Computed values

single As vacancy near where Al₂O₃ meets the Ga-terminated (001) face of GaAs, GaAs side of interface 1 (upper cation-terminated (001) face, against Al₂O₃), 4.7 Å deep, coordinated by 4 Ga by HISS (remark: one site in one model; a metastable level in HSE06; the same calculation in HSE06 missed its lab check) => E_t − E_v (+2/+1), GaAs 0.05 eV, E_t − E_v (+1/0), GaAs 0.97 eV, E_t − E_v (0/-1), GaAs 0.94 eV
single O vacancy near where HfO₂ meets the Ga-terminated (001) face of GaAs, 5.7 Å into the amorphous HfO2 from interface 2, the lower cation-terminated (001) face of GaAs against HfO2, at a site bonded to 3 Hf by r2SCAN meta-GGA (remark: one site in one model; one charge is only metastable; not converged with the cell's size; the same calculation in HSE06 missed its lab check) => E_t − E_v (+1/0), GaAs 2.65 eV